Relaxed structures from a DFT study of interstitial Pt in SiC (P63mc); 4H polytype

They can include metastable forms, forms that only their symmetry keeps from distorting, and reference structures, such as a clean host or a free molecule. Many lattices were held, and may come from another functional. Learned potentials proposed many of the starting structures, and made any amorphous part.

A supercell with the defect (80 C, 1 Pt and 80 Si atoms, charge -2), relaxed in r2SCAN:
161
Lattice="-6.1558 10.6622 0 7.6948 -2.6655 -10.0772 -12.3116 -5.3311 0" pbc="T T T"
Si -3.075 -5.333 -10.07
Si -6.164 0.009 -10.056
Si 0.008 0.004 -10.071
Si -10.772 2.668 -10.066
Si -4.619 2.674 -10.057
Si -1.529 2.664 -10.069
Si -3.076 5.333 -10.072
C -6.158 -5.337 -8.195
C -3.074 -5.326 -8.19
C -7.693 -2.679 -8.194
C -4.62 -2.668 -8.187
C -1.543 -2.663 -8.193
C 1.533 -2.663 -8.193
C 4.579 -2.648 -8.239
C -9.23 -0.044 -8.235
C -6.163 0.005 -8.171
C -3.081 -0.006 -8.194
C 0.004 -0.007 -8.183
C 3.079 -0.005 -8.189
C 1.541 2.642 -8.204
C -10.775 2.667 -8.189
C -7.662 2.691 -8.235
C -4.612 2.673 -8.176
C -1.54 2.657 -8.184
C -6.145 5.343 -8.2
C -3.076 5.336 -8.183
C -0.009 5.293 -8.227
Si -4.615 -6.221 -7.551
Si -6.157 -3.565 -7.555
Si -0.005 -3.547 -7.56
Si -7.695 -0.903 -7.554
Si -4.62 -0.889 -7.553
Si -1.541 -0.889 -7.56
Si 1.539 -0.891 -7.556
Si 4.617 -0.896 -7.562
Si -9.154 1.735 -7.606
Si -3.079 1.769 -7.555
Si 0 1.769 -7.558
Si 3.078 1.768 -7.559
Si -4.616 4.448 -7.551
Si -1.545 4.428 -7.552
Si 1.535 4.415 -7.583
Si -7.683 4.452 -7.567
Si -0.09 7.069 -7.588
Si -3.078 -3.549 -7.548
Si -6.158 1.791 -7.526
Si -3.087 7.115 -7.548
C -8.759 1.542 -5.831
C -0.491 6.881 -5.811
C -7.703 -6.221 -5.663
C -9.232 -3.574 -5.661
C -6.162 -3.561 -5.661
C -3.066 -3.506 -5.66
C -10.791 -0.988 -5.702
C -7.63 -0.984 -5.665
C -4.617 -0.896 -5.662
C -1.536 -0.881 -5.665
C 1.533 -0.889 -5.661
C -3.082 1.739 -5.663
C -0.003 1.753 -5.662
C -1.625 4.327 -5.664
C -4.623 4.444 -5.661
C -7.655 4.501 -5.692
C -10.778 4.65 -5.689
C -6.18 7.124 -5.664
C -3.171 7.118 -5.654
Pt -10.787 1.387 -5.648
C -6.114 1.805 -5.641
Si -6.148 0.018 -5.051
Si -6.172 -5.313 -5.035
Si -7.678 -2.706 -5.035
Si -4.622 -2.668 -5.042
Si -1.544 -2.647 -5.041
Si -9.11 -0.102 -5.024
Si -3.085 -0.018 -5.043
Si -0.001 -0.006 -5.041
Si 3.077 -0.009 -5.039
Si -1.561 2.601 -5.037
Si 1.535 2.633 -5.042
Si -7.722 2.745 -4.983
Si -4.602 2.662 -5.042
Si -0.157 5.23 -5.02
Si -6.148 5.346 -5.048
Si -3.098 5.329 -5.046
Si -9.183 5.375 -5.022
Si -4.661 8.002 -5.035
Si -1.624 7.996 -5.032
Si -10.245 3.225 -4.678
C -4.623 -2.662 -3.152
C -6.153 -0.002 -3.157
C -3.079 -0.006 -3.153
C 0.003 0.001 -3.151
C -4.595 2.67 -3.152
C -6.152 5.333 -3.153
C -3.076 5.332 -3.154
C -7.688 8.011 -3.151
C -9.235 -5.331 -3.148
C -10.771 -2.668 -3.149
C -7.696 -2.671 -3.146
C -12.339 -0.022 -3.136
C -9.21 -0.01 -3.138
C -1.536 2.648 -3.147
C -13.864 2.672 -3.139
C -7.644 2.664 -3.093
C -12.315 5.34 -3.14
C -9.219 5.391 -3.116
C -4.627 8 -3.145
C -10.797 2.727 -2.963
Si -10.779 0.903 -2.554
Si -10.771 -4.441 -2.518
Si -7.691 -4.438 -2.516
Si -12.313 -1.789 -2.511
Si -9.23 -1.781 -2.512
Si -6.155 -1.773 -2.527
Si -3.081 -1.781 -2.524
Si -13.855 0.895 -2.512
Si -7.677 0.895 -2.509
Si -4.619 0.892 -2.532
Si -1.539 0.88 -2.518
Si -15.396 3.554 -2.515
Si -12.338 3.571 -2.476
Si -9.186 3.586 -2.515
Si -6.129 3.551 -2.507
Si -3.068 3.552 -2.523
Si -10.767 6.232 -2.505
Si -7.684 6.238 -2.512
Si -4.615 6.216 -2.527
Si -6.156 8.891 -2.515
C -10.771 -4.441 -0.629
C -12.31 -1.784 -0.619
C -9.232 -1.779 -0.621
C -6.151 -1.772 -0.63
C -13.85 0.895 -0.615
C -10.773 0.884 -0.636
C -7.694 0.889 -0.615
C -4.625 0.894 -0.644
C -1.541 0.883 -0.631
C -15.393 3.557 -0.625
C -12.332 3.571 -0.587
C -9.208 3.568 -0.597
C -6.139 3.554 -0.617
C -3.07 3.552 -0.628
C -13.841 6.229 -0.632
C -10.771 6.221 -0.61
C -7.681 6.215 -0.627
C -4.61 6.208 -0.64
C -9.235 8.882 -0.633
C -6.156 8.886 -0.626
Si -7.688 -2.66 -0.003
Si -12.308 0 -0.001
Si -9.238 0.003 -0.004
Si -6.158 0.003 -0.002
Si -3.092 0.005 -0.022
Si -10.767 2.672 -0.015
Si -4.611 2.665 0
Si -1.538 2.658 0.001
Si -15.377 5.342 -0.015
Si -6.147 5.323 -0.004
Si -3.074 5.327 -0.001
Si -7.694 7.985 -0.012
Si -4.617 7.981 -0.017
